Within hybrid DFT (HSE06), a Hf atom (bonded to 6 O at 1.95 to 2.59 Å; 4.6 Å from the defect's centre; 1.7 Å into the amorphous HfO2 from the interface) at interstitial H (charge +1; 1.7 Å into the amorphous SiO2 from the interface) in a stack of non-crystalline HfO2 layer over a non-crystalline SiO2 underlayer (remark: one small model of the interface) is found to have an IAO partial charge on Hf in the ground state of 1.61 e.

Within PBEsol on HSE06 geometries, a complex of Sn substituting for Si and an O self-interstitial (Sn_Si–O_i) in alpha-quartz SiO2 in P3221, No. 154 (charge +1, spin 1/2, about C1 symmetry, nucleus: Si with 4 O at 1.60 to 1.62 Å, 3.5 Å from the atom with the most spin) (remark: the isotropic part lacks core polarization) is found to have a ²⁹Si a_iso of 1.07 MHz and a ²⁹Si anisotropic HFCC A_aniso (A∥ = A_iso + 2A_aniso) of -0.29 MHz.

Within DFT (r2SCAN), an O atom (neighbours Zn at 2.00 Å (which has 3 O), Zn at 2.02 Å (5 O), In at 2.06 Å (5 O), In at 2.14 Å (5 O); 2.75 Å from the defect) at an O vacancy holding one H (charge +1; as H on metal; the missing O was bonded to 3 In and 1 Zn; nearest metals Zn at 1.9 Å, In at 2.2 Å, In at 2.6 Å, In at 2.7 Å and Zn at 2.7 Å) in amorphous oxide of In and Zn in the atomic ratio 1:1 (remark: not checked against measurements; a learned potential made the glass; without the cell's charged background, about 0.2 eV higher per unit of positive charge; with the core hole its sign may differ) is found to have an initial-state O 1s binding energy relative to the average for oxygen in the defect-free film of 0.15 eV and an initial-state chemical shift of the O 1s XPS binding energy from the same atom's defect-free value of 0.36 eV.

Within ωB97M-V//ωB97X-D3(BJ), the gas-phase dissociative electron attachment e⁻ + HfCl3(OMe) → HfCl3⁻ + OCH3 (remark: not checked against measurements) is found to have a thermochemical onset at 0 K of 4.00 eV.

gaseous HfHCl⁺ (doublet, cation of: chlorohydridohafnium) was studied in ωB97X-D3(BJ), where its distance between Hf and H equals 1.788 Å, its distance between Hf and Cl equals 2.226 Å and its Cl–Hf–H angle equals 103 degrees.

a free-standing (010) slab of monoclinic (P21/c) HfO2 with 6 cation layers (with 1 × (O replaced by 2 Cl) on each face per 26 Å² cell) was studied in one-shot HSE06 on r2SCAN+rVV10 orbitals and geometries (remark: this method missed its lab check; the k-mesh can miss a band edge), where its ionisation potential from the bulk valence band maximum averaged over the two faces equals 9.34 eV.

Within PBEsol on r2SCAN geometries, Mo on Al's site at the antiphase boundary on (112) in NiAl in Pm-3m (with a shift of 1/2[11-1]) (remark: not checked against measurements) is found to have a segregation energy at the site closest to the fault plane (negative = bound) of -0.678 eV.

Within r2SCAN+rVV10, Mo(CO)6 adsorbed on a full inhibitor layer of butyltrihydroxysilane (bound by Si(nBu)(OH)3 + NH2* → SiC4H11O3* + NH3; 3.4 per nm²), less one molecule per cell, on amorphous Si3N4 with 4.3 NH2 and 4.3 NH per nm² (1.16 nm² cell) (remark: one patch of a glass that a learned potential made; the reference layer relaxed to a lower form; the slab has a lower form) is found to have a closest approach of the molecule's O to any inhibitor H atom of 2.31 Å, a Δz of the precursor's Mo from the undisturbed layer's top heavy atom, positive above it of -1.7 Å and a net Bader charge of the adsorbed molecule of -0.05 e.

layered hexagonal (held flat) Al0.67Sc0.33N with Ga on 16.7% of the cation sites (clamped to the wurtzite phase's (0001) plane at -3% biaxial strain, one quasi-random Al24Sc16Ga8N48 cell) was studied in DFT-LDA (remark: not checked against measurements), where its unit-cell parameter a equals 3.152 Å and its unit-cell edge c equals 4.661 Å.

Within LAK on r2SCAN geometries, a Ga atom (neighbours O at 1.84, 1.90 and 1.91 Å; H at 1.56 Å; nearest metal Zn at 2.91 Å; 1.56 Å from the defect) at an O vacancy holding one H (charge +1; as H on metal; the missing O was bonded to 1 In, 1 Ga and 1 Zn; nearest metals Ga at 2.0 Å, Zn at 2.3 Å, In at 2.7 Å, Zn at 3.3 Å and Zn at 3.5 Å) in amorphous oxide with a metal composition of In:Ga:Zn = 1:3:6 (remark: such values missed their lab check; a learned potential made the glass; includes a lasting rearrangement of the glass) is found to have a NQCC C_Q for Ga-71 of -27.9 MHz and a quadrupolar asymmetry parameter ηQ of 0.78.

Within a collision-limit estimate on ωB97M(2)//PBE0-D3(BJ), the gas-phase reaction Sr(tfac)2 → Sr(tfac) + tfac (tfac: trifluoroacetylacetonato) (remark: not checked against measurements) is found to have a common logarithm of an upper bound on the high-pressure-limit rate constant in s⁻¹ at 200 °C of -35.4, a common logarithm of an upper bound on the high-pressure-limit rate constant in s⁻¹ at 300 °C of -25.6 and a common logarithm of an upper bound on the high-pressure-limit rate constant in s⁻¹ at 400 °C of -18.7.

Within a mean-field microkinetic model on optB88-vdW//rev-vdW-DF2 (worse than guessing on published processes), thermal ALD of Mo on Mo(110) from MoH2(EtCp)2, then O2, then CH3OH (doses: 10 Pa for 2 s then 100 Pa for 10 s then 100 Pa for 10 s, with 5 s purges) (remark: this model missed its lab check; the precursor already loosens a ligand as it lands; the model has no sink for the precursor's carbon, so any that stays limits growth; saturation is unsure, as dense layers rebuild the surface; the window has gaps) is found to have an ALD window lower temperature limit, 50–400 °C scan of 175 °C.

Within rev-vdW-DF2, H atom transfer from adsorbed Ta(C2H5)F4 to the Al-terminated Al3Ta(110) surface, leaving Ta(C2H4)F4* (remark: this method puts whole depositions too far uphill) is found to have a reaction energy relative to isolated adsorbed species, without coadsorbate interactions of 0.28 eV.

Ru(0001) with adsorbed Zn(C2H5)F was studied in detailed balance with unit sticking on optB88-vdW//rev-vdW-DF2 (remark: the same calculation in rev-vdW-DF2 missed its lab check on binding energies), where its log10(k_des/s⁻¹) at 200 °C equals 0.2, its log10(k_des/s⁻¹) at 300 °C equals 3.0 and its log10(k_des/s⁻¹) at 400 °C equals 4.8.

one Mo atom on suspended single-layer 1T-HfSe2 with a closest-spaced pair of V_Se, one per face (at the transition state for passing through) was studied in r2SCAN+rVV10 (remark: the spin state depends on the k-mesh), where its Hirshfeld magnetic moment of Mo equals 1.11 μ_B and its total magnetization equals 0 μ_B.

A C atom (bonded to H, N and C; one of 2 alike) of intact adsorbed pyridine on InGaZnO4 (amorphous, 6.9 surface OH per nm²) (coverage 0.86 per nm²) was studied in r2SCAN+rVV10 (remark: one small patch, and a learned potential made the glass; the surface is metastable, as it has a lower form; a bond of the surface opens), where its interatomic distance between bonded C and H atoms equals 1.09 Å, its interatomic distance between bonded C and N atoms equals 1.34 Å, its r(C-C) equals 1.38 Å and its height z (z = 0 at the top heavy atom of the adsorbate-free surface) equals 1.1 Å.

Within ωB97M-V/SMD//B3LYP-D4 with no outer waters, aqueous [Ge(OH)6]²⁻ (octahedral, singlet) is found to have a highest occupied orbital eigenvalue εH of -9.726 eV, an E_LUMO (possibly a diffuse state) of 0.835 eV, a gas-to-solution transfer energy (continuum solvent model) of -951.3 kJ mol⁻¹ and a dipole moment about the center of mass of 0.03 D.

Within hybrid DFT (HSE06), O substituting for As (O_As) in zinc-blende AlAs in F-43m, No. 216 (in its lowest form at each charge) (remark: not checked against measurements) is found to have a lowest principal value of the elastic dipole tensor for q = -1, EF = E_VBM (positive = expansive) of -18.3 eV, a P2 (principal elastic dipole components ordered P1 ≤ P2 ≤ P3, positive = expansive), q = -1, EF = E_VBM of -15.4 eV and a largest elastic dipole eigenvalue at charge -1, Fermi energy at the valence-band maximum (positive if the lattice expands) of -2.5 eV.

Within r2SCAN-D4//ωB97X-D3(BJ), gaseous FeOBr2 (name: dibromooxoiron) is found to have a relative electronic energy of the triplet (quintet = 0) of 0.11 eV.

Within r2SCAN+rVV10, an unsupported (110) nanosheet of 10 cation layers taken from cubic rock-salt MgO (Fm-3m) (2×2 cell, with 7 H2O taken up on each face per 50 Å² cell) (remark: not checked against measurements; some molecules are loosely bound and turn easily; sensitive to the arrangement of H; the k-mesh can miss a band edge) is found to have a two-surface average ionization energy (IE) of 6.96 eV, an electron affinity referenced to the mean vacuum level of the two surfaces of 1.48 eV and a calculated bandgap energy (counting any surface states) of 5.47 eV.

Within DFT (r2SCAN), a freestanding 1.24 nm thick membrane with (111) surface orientation, made of Cu in Fm-3m, No. 225 (6 atomic layers, with 9 N atoms/nm² adsorbed in an ordered layer on the top face) (remark: the adsorbed layer is unstable against desorbing as molecules) is found to have a z(N) − z(highest film atom) of 0.99 Å and a closest contact distance from adsorbed nitrogen to any copper atom of 1.82 Å.

Within B2GP-PLYP-D3(BJ)//ωB97X-D3(BJ), the gas-phase ion-pair formation e⁻ + SnCl2(NEtMe) → SnCl(NEtMe)⁺ + Cl⁻ + e⁻ (remark: not checked against measurements) is found to have a thermochemical onset at 0 K of 6.43 eV.

A complex of Si substituting for Al and an O self-interstitial (Si_Al–O_i) in α-Al2O3 in R-3c, No. 167 (charge +1, atom: Al with 6 O at 1.83 to 2.25 Å, 2.9 Å from the defect) was studied in r2SCAN ΔSCF (remark: such values missed their lab check, which had only other elements), where its binding-energy shift of the Al 2p photoemission peak from its position in the defect-free material equals 0.57 eV, its initial-state contribution to the Al 2p core-level shift relative to the perfect crystal equals 0.57 eV and its screening contribution to the Al 2p binding-energy shift with respect to the pristine crystal equals 0.00 eV.

The reaction Ge-O + HF → Ge-F + H-O of one molecule with one Ge-O bond in amorphous GeO2 (at one 1.73 Å bond picked for a low transition state, with the attacked Ge bonded to 4 O, and the leaving O to 2 Ge at an angle of 130° to the bond) was studied in rev-vdW-DF2 on r2SCAN+rVV10 geometries (remark: the same calculation in r2SCAN+rVV10 missed its lab check on reaction energies; a learned potential made the glass; other bonds change too; the attacked bond doesn't fully break), where its energy of reaction from the separated gas molecule and glass, negative when energetically favored equals -0.27 eV.